DFT results

* tetragonal Pd-Au-Ag compound PdAu<sub>4</sub>Ag<sub>4</sub> in I4/mmm, no. 139: AM05 computed band-gap energy 0.0 eV
* La-Rh compound La<sub>2</sub>Rh, (11-20)-oriented film, thickness ≈ 8 Å: hybrid DFT (HSE06) computed band-gap energy 0.0 eV
* BaMgS2 in Pmmn, (001) surface, 9.4 Å film: WC computed band-gap energy 2.1 eV
* Ag2PdCoF6 in P-1: hybrid DFT (HSE06) computed band-gap energy 1.8 eV